When an O atom (bonded to 2 Ga and 1 Zn; 3.60 Å from the defect) at interstitial H (charge -1; as a hydroxyl; nearest metals Ga at 2.4 Å, Zn at 2.6 Å, In at 2.8 Å, Zn at 3.3 Å and Zn at 3.4 Å) in amorphous InGaZnO4 of low density (4.75 g/cm³) is calculated with r2SCAN meta-GGA (remark: not checked against measurements; a learned potential made the glass; metals trap two of the electrons, and in HSE06 such forms are almost never as stable as charge +1; includes a lasting rearrangement of the glass; without the cell's charged background, about 0.2 eV higher per unit of positive charge; with the core hole its sign may differ), the O 1s BE shift (initial state only) vs. mean O BE of the defect-free film is -0.12 eV and the initial-state ΔBE(O 1s) vs. the same atom without the defect is -0.36 eV.

When adsorbed Rh(CH2CHCH2)2 on the Si-terminated (011) surface of MnP-type RhSi (axis convention b < a < c) is calculated with rev-vdW-DF2 (remark: this method missed its lab check), the formation energy relative to Rh(s), CH4(g) and H2(g) is 4.71 eV.

When a Ta interstitial defect (Ta_{i}) in zincblende GeSi is calculated with r2SCAN meta-GGA (remark: this charge state isn't settled), the tantalum Bader net charge at a total defect charge of +2 is 0.90 e and the tantalum Bader net charge at a total defect charge of +1 is 0.80 e.

When RuHF4* + H* -> RuF4* + H2* on Ru (0001) is calculated with r²SCAN+rVV10//rev-vdW-DF2 (remark: this method puts whole depositions too far uphill), the reaction energy with each species adsorbed separately is 0.30 eV.

We ran one-shot HSE06 on r²SCAN+rVV10 orbitals and geometries on a free-standing (0001) film of 4 cation layers cut from hexagonal (P-3m1) La2O3 (indexed on a 3.9 × 3.9 × 6.1 Å cell, at +2% biaxial strain, bare) (remark: this method missed its lab check; the k-mesh can miss a band edge) and found that its IE from the bulk valence band edge (two-face mean) is 5.99 eV.

When the gas-phase silylation Ti(N(CH3)2)3Cp + Si2H6 → Ti(N(CH3)2)2(SiH3)Cp + SiH3N(CH3)2 is calculated with ωB97M-V//ωB97X-D3(BJ) (remark: not checked against measurements), the enthalpic barrier at 298 K from infinitely separated reactants along the singlet reaction path is 114.7 kJ mol⁻¹.

We ran r2SCAN meta-GGA on La-for-Hf substitution in a monoclinic HfO2(010) stack with TiN(001) electrodes on both sides and 3.7 extra O per nm² (10.8 Å from the electrode's outer plane at interface 2, in the monoclinic HfO2, at a site bonded to 7 O, 9.4×10¹³ per cm²) (remark: one site in one model; not checked against measurements) and found that its defect formation energy (DFE) at the electrode's EF, w.r.t. La(dhcp) and Hf(hcp) is 1.72 eV.

When an In atom (neighbours O at 2.08, 2.12, 2.17, 2.17 and 2.18 Å; nearest metal In at 3.24 Å; 2.22 Å from the defect) at an O vacancy (charge +2; the missing O was bonded to 2 In and 1 Ga; nearest metals Ga at 1.9 Å, In at 2.2 Å, In at 2.2 Å, In at 3.4 Å and In at 3.8 Å) in a-In–Ga–Zn–O with cation ratio In:Ga:Zn = 3:1:1 is calculated with LAK ΔSCF on r²SCAN geometries (remark: not checked against measurements; a learned potential made the glass; includes a lasting rearrangement of the glass; without the cell's charged background, about 0.2 eV higher per unit of positive charge), the In 3d chemical shift in binding energy, referenced to the average of all In sites in the defect-free film is 0.18 eV.

We ran RPBE on Mo substituting for Si at the asymmetric 60° grain boundary (-9 3 4)/(-5 -1 20) in C11b MoSi2 (lowest arrangement found, 3.32 antisite atoms per nm²) (remark: not checked against measurements) and found that its mean E_seg per antisite atom (vs. substitutional site in bulk MoSi2, negative = bound) is -3.34 eV.

We ran ωB97M-V/SMD//B3LYP-D4 with no outer waters on [ZnCl2(H2O)2] (solvent: water) (tetrahedral, singlet) and found that its highest occupied orbital eigenvalue εH is -10.239 eV, its LUMO energy (may be a diffuse state) is 0.691 eV, its gas-to-solution transfer energy (continuum solvent model) is -141.6 kJ mol⁻¹ and its magnitude of the dipole moment is 13.58 D.

When the reaction Ru(PhEt)(Et-chd·H)* + H2 → Ru(Et-chd·H)(H2)* + PhEt (with further changes of bonds) on a-Al2O3 with 7.2 OH groups per nm² after chemisorption of Ru(PhEt)(Et-chd) at a surface O-H site to form O-Ru(PhEt)(Et-chd·H)* (1.11 nm² cell, gas at 10 Pa) is calculated with transition-state theory on HSE06-D3(BJ)//r²SCAN+rVV10 (remark: not checked against measurements; a higher saddle may lie on the way; a lower path may exist; one patch of a glass that a learned potential made; other bonds change too; the slab has a lower form), the log10 of the net rate per site in s⁻¹ at 150 °C, for this reaction in the absence of competing ones is 1.9, the log10 of the net rate per site in s⁻¹ at 250 °C, for this reaction in the absence of competing ones is 2.3, the log10 of the net rate per site in s⁻¹ at 350 °C, for this reaction in the absence of competing ones is 2.5 and the log10 of the net rate per site in s⁻¹ at 450 °C, for this reaction in the absence of competing ones is 2.7.

We ran r²SCAN-D4//ωB97X-D3(BJ) on the gas-phase dissociative ionization e⁻ + ZrCl4(NMe3) → ZrCl3(NMe3)⁺ + Cl + 2 e⁻ (remark: not checked against measurements) and found that its reaction threshold energy from thermochemistry at 0 K is 10.42 eV.

We ran unimolecular rate theory on ωB97M(2)//PBE0-D3(BJ) on gaseous CH3CH(CH3)NCCHNC(CH3)CH3 (10 Pa in 100 Pa of N2) (remark: the same calculation in ωB97M-V missed its lab check on main-group rates; faster routes may be missing) and found that its upper bound on the total one-step unimolecular decomposition rate constant, as log10(k/s⁻¹), at 100 °C is -5.8, its upper bound on the total one-step unimolecular decomposition rate constant, as log10(k/s⁻¹), at 200 °C is -0.2, its upper bound on the total one-step unimolecular decomposition rate constant, as log10(k/s⁻¹), at 300 °C is 3.4, its upper bound on the total one-step unimolecular decomposition rate constant, as log10(k/s⁻¹), at 400 °C is 5.5 and its temperature at which the maximum estimate of the total one-step unimolecular dissociation rate reaches 0.01 s⁻¹ is 165 °C.

When O-vacancy defect near the interface of an amorphous HfO2 film on amorphous InGa3Zn2O8 (2.6 Å into the amorphous InGa3Zn2O8 from interface 2, total charge +1, reaction: H in the O vacancy → the vacancy + H on a nearby anion) is calculated with HSE06 + transition-state theory with a kT/h prefactor (remark: one path at one site in one model; the products have a lower arrangement; not checked against measurements), the log10 k_−1 (k_−1 in s⁻¹, reverse step, ZPE-corrected) at 125 °C is 9.6 and the log10 k_−1 (k_−1 in s⁻¹, reverse step, ZPE-corrected) at 400 °C is 11.2.

We ran HSE06 hybrid DFT on a vacant N site (Va_{N}) in GaN (net spin 1 μB at charge +2 and 0 μB at charge +1) (remark: one charge is never the lowest (negative U)) and found that its ΔQ (+2/+1) is 3.50 amu^½ Å and its maximum displacement of any atom between the q = +2 and q = +1 geometries is 0.22 angstrom.

We ran r2SCAN meta-GGA on an In atom (bonded to 6 O; 3.81 Å from the defect) at an O vacancy holding two H (charge +2; as one H on metal and a hydroxyl; the missing O was bonded to 1 In and 2 Ga; nearest metals Ga at 1.6 Å, Ga at 2.0 Å, In at 2.6 Å, Ga at 3.2 Å and Ga at 3.3 Å) in amorphous In-Ga-Zn oxide (In:Ga:Zn = 1:4:1) (remark: not checked against measurements; a learned potential made the glass; without the cell's charged background, about 0.2 eV higher per unit of positive charge; with the core hole its sign may differ) and found that its In 1s BE shift (initial state only) vs. mean In BE of the defect-free film is 0.03 eV and its initial-state ΔBE(In 1s) vs. the same atom without the defect is 0.08 eV.

We ran ωB97X-D3(BJ) on gaseous CF3C≡CH⁺ (doublet, cation of: 3,3,3-trifluoropropyne) and found that its distance between bonded carbon and hydrogen atoms is 1.082 angstrom, its r_min(C–C bond) is 1.244 angstrom, its d_max(C–C bond) is 1.534 angstrom, its shortest distance between bonded carbon and fluorine atoms is 1.311 angstrom and its greatest internuclear distance among the carbon–fluorine bonds is 1.322 angstrom.

We ran DLPNO-CCSD(T)/CBS//B3LYP-D4 plus ωB97M-V/SMD solvation on Si-Si bond cleavage in Si(SiH3)F2-SiH3 (a cluster model of silicon) by H2F3⁻ in aqueous solution (3 further explicit waters, etchant at 1 mol/L, associative path) (remark: this method missed its lab check; rough, as its top isn't a saddle) and found that its maximum Gibbs energy rise from the reactants or any minimum to a later transition state at 25 °C is 73.0 kJ mol⁻¹ and its log10 of the Eyring rate constant per bond (s⁻¹) at 25 °C and 1 M etchant is 0.0.

When Si vacancy in Ni2Si (space group Pnma) is calculated with r²SCAN + transition-state theory with r²SCAN vibrations (remark: this method missed its lab check on diffusion in compounds), the log10(D_defect,b / cm² s⁻¹) at 300 °C is -19.3.

We ran r²SCAN-D4/SMD//B3LYP-D4 on the aqueous cleavage of the Si-Ge bond of Si(SiH3)2(OH)-GeH3 (a cluster model of SiGe) by HF2⁻ (3 further explicit waters, etchant at 1 mol/L, associative path) (remark: this method missed its lab check; in ωB97M-V/SMD it lies below a neighboring minimum, so is no barrier from that side) and found that its free energy of the H-transfer transition state TS3 relative to the isolated reactants at 25 °C is 31.1 kJ mol⁻¹.

We ran HISS on a Si dangling bond (backed by three C) with added F near the interface of nitrided SiO2 on the polar faces of 4H-SiC (0.7 Å into the 4H-SiC from interface 1, the Si face, (0001), of 4H-SiC against nitrided SiO2) (remark: one site in one model; shallow levels aren't counted; a lower structure may be missing) and found that its thermodynamically stable charge state over the entire 4H-SiC band gap is 0.00 e.

When a surface Hf atom (bonded to 6 O, and to Cl of the adsorbate; 1.3 Å below the adsorbate-free surface's top heavy atom) beside the adsorbed product of the step MoO2Cl2 → MoO2Cl* + Cl* on clean monoclinic HfO2(-111) slab (coverage 0.76 per nm²) is calculated with r²SCAN ΔSCF on r²SCAN+rVV10 geometries (remark: its lab check passed, but had no case like this; the product may have lower forms; less sure for a transition metal in a compound), the Hf 4f7/2 binding energy shift relative to the substrate peak is 0.11 eV, the Hf 4f7/2 initial-state shift vs. the substrate line is 0.07 eV and the final-state component of the Hf 4f7/2 CLS (referenced to the substrate line) is 0.04 eV.

We ran scalar-relativistic Hartree-Fock on an isolated Ca⁰–Cd⁰ atom pair (lowest electronic state found, relative to the separate atoms) (remark: not checked against measurements) and found that its interatomic potential at 1.2 Å is 67.47 eV, its interatomic potential at 1.3 Å is 47.49 eV, its interatomic potential at 1.4 Å is 33.92 eV, its interatomic potential at 1.5 Å is 24.64 eV, its interatomic potential at 1.6 Å is 18.15 eV and its interatomic potential at 1.8 Å is 10.26 eV.

When the gas-phase dissociation ScMe → Sc + CH3 is calculated with PBE0-D3(BJ)//ωB97X-D3(BJ) (remark: not checked against measurements), the D_0 is 2.35 eV.